Calculated properties

r²SCAN gives hexagonal Bi₂BeTi₆ (space group P6̄2m, hexagonal) a bulk modulus of 101 GPa.